Calculated properties

alpha-quartz SiO2 (P3221), Ga on Si's site next to S on O's site, charge +2, C1 symmetry by RPBE at r2SCAN's lattice => S–O bond length at the defect 1.620 angstrom
α-Al2O3 (R-3c), Ga on Al's site next to N on O's site, charge +2, C1 symmetry, atom: the defect's N, with 1 O and 3 Al as neighbours by DFT-r2SCAN => single-atom spring constant k<sub>max</sub> along the stiffest direction with all other atoms clamped 25.2 eV/Å², self-force constant along the middle principal axis with the rest of the lattice frozen 17.7 eV/Å², on-site force constant along the softest direction (all other atoms fixed) 9.52 eV/Å²
bare β-Si3N4(0001), surface N atom (bonded to 3 Si, and to Si of the adsorbate; level with the adsorbate-free surface's top heavy atom) beside intact adsorbed SiF4, coverage 0.67 per nm² by r2SCAN ΔSCF on r2SCAN+rVV10 geometries (remark: its lab check passed, but had no case like this; the surface is metastable, as it has a lower form; partly dissociated, with a bond stretched by over 18%; at best metastable, as a reacted form is lower) => N 1s core-level binding energy (CLBE, from the surface's pre-adsorption vacuum level, aligned to one measured peak) 404.81 eV, ΔBE(N 1s) vs. the substrate peak 2.18 eV, ΔBE_initial(N 1s) vs. substrate peak 2.11 eV, N 1s core-level shift from the substrate line (final-state part only) 0.07 eV
ordered Hf<sub>0.5</sub>Zr<sub>0.5</sub>O<sub>2</sub> (Pc), N replacing O complexed with Si replacing Hf (N<sub>O</sub>–Si<sub>Hf</sub>), polar orthorhombic phase, Hf and Zr in alternate (001) planes, charge +3, on the O site with 2 Hf at 2.04 to 2.13 Å and 1 Zr at 2.17 Å, atom: O with 1 N at 1.47 Å, 1 Hf at 2.12 Å and 1 Zr at 2.35 Å, 1.5 Å from the defect by PBEsol ΔSCF on r2SCAN geometries (remark: such values missed their lab check) => O 1s core-level shift relative to the same site in the perfect crystal 2.15 eV, O 1s core-level binding energy shift relative to the average over O sites in the perfect crystal 1.93 eV
monoclinic ZrO2 (P21/c), Ge on Zr's site next to interstitial F, charge 0, spin 1/2, about C1 symmetry, nucleus: Zr with 7 O at 2.08 to 2.36 Å and 1 F at 2.15 Å, 2.21 Å from the atom with the most spin by r2SCAN on HSE06 geometries (remark: a lower, rearranged state exists; the isotropic part lacks core polarization; in a test radical the isotropic part was over 25% off the all-electron value) => Zr-91 spin-dipolar hyperfine constant A<sub>dip</sub> (A∥ = A<sub>iso</sub> + 2A_dip) 0.72 MHz
the gas-phase protolysis GeCl4 + CH3C(O)OH → GeCl3OC(CH3)(O) + HCl by transition-state theory with Eckart tunneling on ωB97M-V//ωB97X-D3(BJ) (remark: this method missed its lab check on rates) => base-10 logarithm of the high-pressure-limit probability of reaction per collision at 100 °C -13.8, base-10 logarithm of the high-pressure-limit probability of reaction per collision at 200 °C -12.0, base-10 logarithm of the high-pressure-limit probability of reaction per collision at 300 °C -10.9, base-10 logarithm of the high-pressure-limit probability of reaction per collision at 400 °C -10.0
undercoordinated As atom with a dangling bond and back bonds to two Ga and one In near the interface between Al<sub>2</sub>O<sub>3</sub> and (110) In<sub>0.5</sub>Ga<sub>0.5</sub>As, 1.0 Å into the In0.5Ga0.5As from interface 1, the upper (110) face of In0.5Ga0.5As against Al2O3, total charge 0, reaction: among the atoms of As• + HF, a step that breaks As-H and forms As-H by DFT-r2SCAN (remark: one path at one site in one model; a more direct path may be much lower; only H's modes are counted, with one too many at the saddle; not checked against measurements) => forward-barrier shift from zero-point motion with hydrogen -0.034 eV, zero-point correction to the forward migration or reaction barrier for ²H -0.024 eV, zero-point energy correction to the reverse barrier for hydrogen -0.033 eV, zero-point energy correction to the reverse barrier for deuterium -0.024 eV, zero-point energy correction to the reaction energy, with hydrogen -0.001 eV, ZPE correction to the reaction energy (D) -0.001 eV
amorphous-phase Ga<sub>2</sub>O<sub>3</sub>, O atom (bonded to 3 Ga at 1.91 to 1.94 Å), no defects, quench #5 by HSE06 on r2SCAN geometries (remark: such values missed their lab check; a learned potential made the glass) => ¹⁷O C_Q 5.87 MHz
vitreous La<sub>2</sub>Hf<sub>2</sub>O<sub>7</sub>, reaction Hf-O + H2 → Hf-H + H-O of one molecule with one Hf-O bond, at one 2.15 Å bond picked for a low transition state and for a low product, with the attacked Hf bonded to 6 O, and the leaving O to 2 Hf and 2 La at angles of 90°, 123° and 126° to the bond by PBE0-D3(BJ) on r2SCAN+rVV10 geometries (remark: barely checked against measurements; a learned potential made the glass; other bonds change too; probably about 0.2 eV too low, to judge by coupled cluster on molecules; the search is unsure in glasses with a metal; the energy may include a settling of the glass) => transition state energy E<sub>TS</sub> (referenced to the free gas and pristine glass) 0.50 eV
non-crystalline In–Ga–Zn oxide with [In]:[Ga]:[Zn] = 2:3:1, O atom (bonded to 3 In and 1 Zn; 2.78 Å from the defect) at interstitial H (charge -1; as H on metal; nearest metals Ga at 1.7 Å, In at 1.9 Å, Ga at 2.8 Å, Ga at 3.0 Å and Ga at 3.0 Å) by LAK on r2SCAN geometries (remark: such values missed their lab check; a learned potential made the glass; usually not the lowest form at this charge) => ¹⁷O C_Q 2.78 MHz
Si-substituted GaP (F-43m, 1.56% Si occupancy on the Ga site, 3.9×10²⁰ cm⁻³), periodic neutral impurities, r2SCAN lattice of the undoped host, spin-orbit coupling neglected by LAK on r2SCAN geometries (remark: not checked against measurements) => valence-band shift ΔE<sub>v</sub> relative to the undoped crystal, aligned at the host cores -0.025 eV, Bloch character retained by the valence band edge 99 %, Si-projected weight of the valence-band edge 0.1 %, CBM shift upon doping, with host-core alignment -0.074 eV, unfolded spectral weight of the conduction band minimum 90 %, Si contribution to the conduction band minimum 3.8 %
SiO2 on 4H-SiC(11-20), Si atom (bonded to 1 O at 1.82 Å and 3 C at 1.85 to 1.86 Å; 1.9 Å from the defect's centre; 2.3 Å into the 4H-SiC from the interface) at a C vacancy (charge 0; 2.2 Å into the 4H-SiC from the interface) in a stack by r2SCAN ΔSCF on HSE06 geometries (remark: atoms' shifts narrowly missed their lab check; one small model of the interface; atoms move off their sites; the frozen core made Si's shifts 12% too large in test molecules) => Si 2p core-level shift relative to the mean binding energy inside defect-free 4H-SiC 1.07 eV
Co (Fm-3m), free-standing 0.83 nm diameter [111] nanowire, 31 atoms per repeat by RPBE on rescaled PBEsol geometries (remark: this method missed its lab check on elements' work functions) => WF 3.99 eV
Rh(CH<sub>2</sub>CHCH<sub>2</sub>)(CO) on Si-terminated MnP-type RhSi(011) (cell axes b < a < c) pre-covered with 6.3 Cl/nm², surface cell area 1.58 nm² by optB88-vdW//rev-vdW-DF2 (remark: the same calculation in rev-vdW-DF2 missed its lab check on clean surfaces; it binds differently on the clean surface) => change in adsorption energy relative to the clean surface (positive = weaker binding) 0.44 eV
O vacancy decorated with 2 F atoms in the interfacial region of orthorhombic HfO<sub>2</sub>(100) on amorphous SiO<sub>2</sub>, within orthorhombic-phase HfO<sub>2</sub> at a distance of 0.3 Å from interface 1 by TASK (remark: one site in one model; involves a charge at which the stack's own anions bond to each other; the same calculation in HSE06 missed its lab check) => trap energy above the o-HfO<sub>2</sub> valence band maximum, +2/0 transition 0.52 eV
substitutional Cl on the O site in amorphous In-Zn-O (In:Zn = 2:1), O site initially coordinated by four In (2.05, 2.10, 2.20, 2.34 Å), Fermi level at the CBM, chemical potentials from ½Cl<sub>2</sub> and ½O<sub>2</sub> by DD-PBE0 (remark: a learned potential made the glass; not checked against measurements; one site in one model) => formation energy in charge state +1 1.17 eV
Ni<sub>2</sub>Al<sub>3</sub> (P-3m1), vacancy-mediated Ti diffusion, on the Al sublattice, in a pair with one Al vacancy by DFT-r2SCAN => net Bader charge of the Ti atom in the transition state 1.39 e, magnetic moment of Ti at the transition state 0 μB, defect relaxation volume in the saddle-point configuration 0.8 Å³, shortest Ti-Ni interatomic distance at the saddle point 2.43 angstrom, shortest Ti-Al interatomic distance at the saddle point 2.79 angstrom
bare Si<sub>0.5</sub>Ge<sub>0.5</sub>(100) slab with surface dimers buckled in a p(2 × 2) pattern, C atom (in C2H5Zn; bonded to 3 H and C) of reacted ZnEt2 (split into C2H5Zn (on Ge) and C2H5 (on Si)), at a coverage of 0.82/nm² by HSE06 ΔSCF on r2SCAN+rVV10 geometries (remark: not checked against measurements; one random arrangement of the alloy; other products may be lower) => core-level C 1s binding-energy shift relative to C bonded to 3 H and C in gaseous ZnEt2 -0.94 eV
vapor-phase ligand metathesis of SiH<sub>2</sub>(CH<sub>3</sub>)<sub>2</sub> with AlH<sub>3</sub> giving SiH<sub>3</sub>CH<sub>3</sub> and AlH<sub>2</sub>(CH<sub>3</sub>) by transition-state theory with Eckart tunneling on ωB97M-V//ωB97X-D3(BJ) (remark: not checked against measurements) => log10 of the high-pressure-limit rate constant (cm³ molecule⁻¹ s⁻¹) at 100 °C -25.9, log10 of the high-pressure-limit rate constant (cm³ molecule⁻¹ s⁻¹) at 200 °C -23.3, log10 of the high-pressure-limit rate constant (cm³ molecule⁻¹ s⁻¹) at 300 °C -21.5, log10 of the high-pressure-limit rate constant (cm³ molecule⁻¹ s⁻¹) at 400 °C -20.3
bare TiSi<sub>2</sub> (001) substrate (C54 phase), surface Ti atom (bonded to 7 Si, and to N of the adsorbate; 0.2 Å above the adsorbate-free surface's top heavy atom) beside reacted HfCp(NMe2)3 (split into C6H18HfN3 (on Si and Ti) and C5H5 (on Ti)), at a coverage of 0.64/nm² by r2SCAN ΔSCF on r2SCAN+rVV10 geometries (remark: its lab check passed, but had no case like this; the thin slab distorts; the surface is metastable, as it has a lower form; its calibration, in a metal, may not carry over; other products may be lower) => BE(Ti 2p3/2) relative to the Fermi edge with single-line experimental calibration 454.06 eV
bond-breaking step CH<sub>3</sub>CH<sub>2</sub>OH* → CH<sub>2</sub>CH<sub>2</sub>OH* + hydrogen adatom on molybdenum (110) with a preadsorbed C<sub>6</sub>H<sub>6</sub> density of 1.7 nm⁻², surface cell area 1.75 nm² by rev-vdW-DF2 => breaking C-H bond distance at the TS 1.47 angstrom, imaginary frequency of the transition state (magnitude, rigid slab) 1079 cm⁻¹, Bader charge on the adsorbate in the transition state (net) -0.45 e, ZPE(TS) − ZPE(reactant state) -0.16 eV
a-InGaO (In:Ga = 3:1), O atom (bonded to 2 In and 1 Ga at 1.85 to 2.13 Å) (the higher in coupling of 2 such), no defects, quench #6 by HSE06 on r2SCAN geometries (remark: such values missed their lab check; a learned potential made the glass) => ¹⁷O C_Q 5.50 MHz
h-BN (P63/mmc), O on N's site next to interstitial H, at the measured lattice, charge 0, atom: O with 3 B at 1.43 to 1.72 Å, part of the defect by PBEsol ΔSCF on r2SCAN geometries (remark: such values missed their lab check) => O 1s core-level binding energy shift relative to substitutional O on the N site in charge state +1 -2.42 eV
antiferrodistortive SrTiO<sub>3</sub>, Hg replacing Ti (Hg<sub>Ti</sub>), charge -1, spin 1/2, about C1 symmetry, nucleus: Sr with 11 O at 2.54 to 2.91 Å, 3.41 Å from the atom with the most spin, mean of 2 alike by DD-PBE0 on HSE06 geometries (remark: this charge is never the stable one; some of the distortion may be the host's own; the isotropic part lacks core polarization) => isotropic HFC of ⁸⁷Sr 0.99 MHz, b(⁸⁷Sr) (hyperfine convention A∥ = a + 2b) 0.01 MHz
Rh(acac)(CO)<sub>2</sub> adsorbed on Rh(211) precovered with 11.2 H per nm², 1.78 nm² cell, acac: acetylacetonate by RPBE//rev-vdW-DF2 (remark: the same calculation in rev-vdW-DF2 missed its lab check on clean surfaces; an adsorbed state may be short-lived) => change in adsorption energy relative to the clean surface (positive = weaker binding) 1.34 eV
amorphous InGaZnO4 with 6.9 OH per nm², band of the Si-H stretch of SiH2 bonded to N and O (the lower in wavenumber of 2 such; one mode per cell) at the reacting site before the step O-SiH2(NEt2)* + H2O → O-SiH2(OH)* + HNEt2 (earlier: SiH2(NEt2)2 binds at O-H and loses NEt2 as HNEt2), 1.2 nm² cell by DFT-PBEsol (remark: one small patch, and a learned potential made the glass) => ⟨d⟩ of the stretching bonds 1.513 angstrom
gaseous Fe(NO)2⁻, doublet, anion of: dinitrosyliron by ωB97X-D3(BJ) => Fe–N distance (center to ligand) 1.758 angstrom
first transition state in the aqueous cleavage of the Si-Si bond of Si(OH)3-SiH2BH3⁻ (a cluster model of boron-doped silicon) by water, 3 further explicit waters, in pure water, associative path; at this point: Si-O forms and 2 H transfers by ωB97M-V/SMD//B3LYP-D4 => WBI(Si–Si_leaving) 0.87, central Si atomic charge (IAO) 1.50 e, partial charge on the leaving silicon from intrinsic atomic orbital analysis 0.20 e, WBI of the forming Si–O bond 0.45
SnF<sub>4</sub> (001), reaction Sn(OCH3)3* + F* + CH3OH(g) → Sn(OCH3)4* + HF(g) at a top Sn atom (originally bonded to 6 F), 1.65 nm² surface cell by r2SCAN+rVV10 (remark: not checked against measurements; a state may be metastable) => reaction energy ΔE for taking up the ligand 0.62 eV
(-111) facet of monoclinic HfO<sub>2</sub> hydroxylated to 2.3 terminal and 2.3 bridging OH sites per nm², band of the symmetric C-H stretch of CH2 bonded to two C (mixed with the symmetric C-H stretch of CH3 bonded to C; one mode per cell) at the reacting site after the step O-H* + Si(nPr)Cl3 → O-Si(nPr)Cl2* + HCl, cell area 1.3 nm² by r2SCAN+rVV10 (remark: the product may have lower forms) => ⟨d⟩ of the stretching bonds 1.096 angstrom, longitudinal interatomic force constant (Cartesian IFC) of the bond 28.8 eV/Å², relative contribution of the named vibration to the band 67 %
vacant O site near the boundary between non-crystalline ZrO<sub>2</sub> and non-crystalline SiO<sub>2</sub>, 2.0 Å deep in the a-ZrO<sub>2</sub> layer measured from interface 2, bonded to 3 Zr by DFT-HSE06 (remark: one site in one model) => net spin magnetic moment in charge state 0 0.00 μB, shortest Zr···Zr separation across the vacancy, charge state 0 3.18 angstrom
O/Ir(111) at θ = 1/4 ML, fcc hollow sites, (2×2), band of the C-C stretch of CH2 bonded to C and Ir (one mode per cell) at the reacting site after the step Ru(EtCp)2 → C14H17Ru* + H* (Ru(EtCp)2 dissociates at a C-H bond of an ethyl's CH3), cell area 1.0 nm² by r2SCAN+rVV10 (remark: not checked against measurements; the product may have lower forms) => IR band intensity per simulation cell (electric field along the surface normal) 0.3 km/mol